Calculated properties

Crystal  Space group  Case  Functional  Result
spinel magnesium orthogermanate  -  at a temperature of 300 K  r2SCAN meta-GGA  lattice thermal conductivity κL 34 W/m·K; lattice contribution to thermal conductivity in the isotopically pure limit 36 W/m·K; lattice thermal conductivity at a grain size of 100 nm 17 W/m·K; lattice heat diffusivity 12 mm²/s; volumetric specific heat at constant volume 2.92 MJ/(m³ K); anharmonic phonon line width in % of frequency (heat-capacity-weighted average) 0.76
Ba3Si6O12N2  P-3  CB electrons  r2SCAN+SOC  thermoelectric power (TEP) at 900 K with doping of 1e+18 per cubic centimetre -553 uV/K; thermoelectric power (TEP) at 900 K with doping of 1e+19 per cubic centimetre -356 uV/K; thermoelectric power (TEP) at 900 K with doping of 1e+20 per cubic centimetre -171 uV/K